DFT results

gaseous BCl2(AsH3), name: (arsine)dichloroboron / ωB97M-V//ωB97X-D3(BJ) / B 2p share of the orbital emptied by vertical ionization 38 % / Cl 3p share of the orbital emptied by vertical ionization 20 % / H 1s share of the orbital emptied by vertical ionization 14 % / B 2s share of the orbital emptied by vertical ionization 6 % / As 4p share of the orbital emptied by vertical ionization 6 % / share of the orbital emptied by vertical ionization that lies outside the free atoms' occupied shells 14 %
gaseous BH2(AsH3), name: (arsine)dihydridoboron / ωB97M-V//ωB97X-D3(BJ) / B 2p share of the orbital emptied by vertical ionization 70 % / H 1s share of the orbital emptied by vertical ionization 16 % / As 4p share of the orbital emptied by vertical ionization 5 % / share of the orbital emptied by vertical ionization that lies outside the free atoms' occupied shells 9 % / root-mean-square radius of the orbital emptied by vertical ionization 1.7 Å